{"formula": "orthorhombic Fe3PtNi8 intermetallic", "sg": "Pmmm", "case": "+3% biaxial strain in the (100) plane, other dimensions held", "xc": "PET-OMat-S (machine-learned potential)", "E(ε) − E(0) [meV/atom]": 24.63, "average in-plane stress (tensile positive) [GPa]": 10.77}
{"formula": "cubic CsSnBr3", "case": "+1% biaxial strain in the (110) plane", "xc": "PET-OMAD-S (machine-learned potential)", "E(ε) − E(0) [meV/atom]": 0.798, "average in-plane stress (tensile positive) [GPa]": 0.334}
{"formula": "Ru3Ir", "sg": "Pmm2", "case": "+0.75% biaxial strain in the (010) plane", "xc": "PET-MAD-S 1.6 (machine-learned potential)", "E(ε) − E(0) [meV/atom]": 2.594, "average in-plane stress (tensile positive) [GPa]": 3.969}
{"formula": "orthorhombic Nb3Al5 intermetallic", "sg": "Pmmm", "case": "-1.5% biaxial strain in the (001) plane", "xc": "PET-OMat-S (machine-learned potential)", "E(ε) − E(0) [meV/atom]": 5.008, "average in-plane stress (tensile positive) [GPa]": -3.323}
{"formula": "orthorhombic Fe2CoPtNi4 intermetallic", "sg": "Pmmm", "case": "+2.25% shear strain between [100] and [010]", "xc": "PET-OMat-S (machine-learned potential)", "E(ε) − E(0) [meV/atom]": 2.392, "shear component of the stress tensor [GPa]": 2.914}
{"formula": "MoSSe", "sg": "P-6m2", "case": "-0.5% uniaxial strain along [0001]", "xc": "GFN1-xTB (tight binding)", "remark": "doubtful: it relaxed to a cell whose proportions differ from the given one's by over 8%", "E(ε) − E(0) [meV/atom]": 0.095, "uniaxial tensile stress (negative in compression) [GPa]": -0.374}
{"formula": "orthorhombic PdSbI", "sg": "Pca21", "case": "-4.5% biaxial strain in the (001) plane", "xc": "PBE+D3(BJ)", "remark": "doubtful", "E(ε) − E(0) [meV/atom]": 27.10}
{"formula": "rutile MgF2", "sg": "P42/mnm", "case": "+1% biaxial strain in the (001) plane, other dimensions held", "xc": "PET-MAD-S 1.6+D3(BJ) (machine-learned potential)", "E(ε) − E(0) [meV/atom]": 1.633, "average in-plane stress (tensile positive) [GPa]": 2.373}
{"formula": "A-site-ordered perovskite CaCu3Ti4O12", "case": "+0.75% biaxial strain in the (111) plane", "xc": "PET-OMat-S (machine-learned potential)", "E(ε) − E(0) [meV/atom]": 1.274, "average in-plane stress (tensile positive) [GPa]": 2.588}
{"formula": "orthorhombic GeSiCSn", "sg": "Pmn21", "case": "-2% uniaxial strain along [001]", "xc": "PBEsol+D3(BJ)", "E(ε) − E(0) [meV/atom]": 2.651, "uniaxial tensile stress (negative in compression) [GPa]": -2.278}
{"formula": "Sr2CdAlBi4", "sg": "I-4m2", "case": "-4.5% biaxial strain in the (001) plane", "xc": "CHGNet 0.3.0 (machine-learned potential)", "remark": "doubtful: it relaxed to a cell whose proportions differ from the given one's by over 8%", "E(ε) − E(0) [meV/atom]": 22.45, "average in-plane stress (tensile positive) [GPa]": -3.149}
{"formula": "orthorhombic chromium tungsten boride (CrWB2)", "sg": "Amm2", "case": "+1.2% biaxial strain in the (100) plane", "xc": "PET-OMat-S (machine-learned potential)", "E(ε) − E(0) [meV/atom]": 4.403, "average in-plane stress (tensile positive) [GPa]": 6.223}
{"formula": "cubic barium tin titanium oxide (Ba2SnTiO6)", "sg": "Fm-3m", "case": "-1% uniaxial strain along [001]", "xc": "DFT-PBEsol", "E(ε) − E(0) [meV/atom]": 1.112, "uniaxial tensile stress (negative in compression) [GPa]": -2.534}
{"formula": "monoclinic GeSi2O6", "sg": "C2", "case": "+1% biaxial strain in the (100) plane", "xc": "SevenNet-0+D3(BJ) (machine-learned potential)", "E(ε) − E(0) [meV/atom]": 0.701, "average in-plane stress (tensile positive) [GPa]": 0.857}
{"formula": "rhombohedral In5Sb4Bi", "sg": "R3m", "case": "+1.6% biaxial strain in the (0001) plane", "xc": "PBE+D3(BJ)", "E(ε) − E(0) [meV/atom]": 4.841, "average in-plane stress (tensile positive) [GPa]": 1.225}
{"formula": "tetragonal ordered InTe0.5Se0.25S0.25", "sg": "I-4m2", "case": "+4.5% biaxial strain in the (001) plane, other dimensions held", "xc": "DFT-PBEsol", "remark": "doubtful", "E(ε) − E(0) [meV/atom]": 34.09}
{"formula": "Hf4ZrSe10", "case": "sheet, +4.8% biaxial strain in its plane", "xc": "DFT-PBEsol", "E(ε) − E(0) [meV/atom]": 43.70, "avg. in-plane σ2D (tension > 0) [N/m]": 3.342}
{"formula": "trigonal ordered In0.5Al0.5N", "sg": "P3m1", "case": "+2% biaxial strain in the (10-10) plane, other dimensions held", "xc": "DFT (LDA)", "E(ε) − E(0) [meV/atom]": 12.09, "average in-plane stress (tensile positive) [GPa]": 7.281}
{"formula": "tetragonal indium lead telluride (InPb4Te5)", "sg": "I4/mmm", "case": "-3% uniaxial strain along [100]", "xc": "GFN1-xTB (tight binding)", "E(ε) − E(0) [meV/atom]": 2.089, "uniaxial tensile stress (negative in compression) [GPa]": -0.999}
{"formula": "SiGeC2", "sg": "P-6m2", "case": "-1.5% biaxial strain in the (10-10) plane", "xc": "rev-vdW-DF2", "E(ε) − E(0) [meV/atom]": 4.942, "average in-plane stress (tensile positive) [GPa]": -3.507}
{"formula": "trigonal Pt3S2Se4", "sg": "P3m1", "case": "+1% biaxial strain in the (0001) plane", "xc": "PBE+D3(BJ)", "E(ε) − E(0) [meV/atom]": 2.448, "average in-plane stress (tensile positive) [GPa]": 2.006}
{"formula": "monoclinic gallium aluminum nitride (Ga2AlN3)", "sg": "Cm", "case": "-4.5% biaxial strain in the (100) plane, other dimensions held", "xc": "PET-OMAD-S (machine-learned potential)", "E(ε) − E(0) [meV/atom]": 67.53, "average in-plane stress (tensile positive) [GPa]": -23.82}
{"formula": "columbite-type MgNb2O6", "case": "+2.25% shear strain between [100] and [010]", "xc": "SevenNet-0 (machine-learned potential)", "E(ε) − E(0) [meV/atom]": 0.936, "shear component of the stress tensor [GPa]": 1.121}
{"formula": "monoclinic WMo2Pt6 intermetallic", "sg": "C2/m", "case": "-2.4% uniaxial strain along [001]", "xc": "PET-OMat-S (machine-learned potential)", "E(ε) − E(0) [meV/atom]": 11.58, "uniaxial tensile stress (negative in compression) [GPa]": -10.17}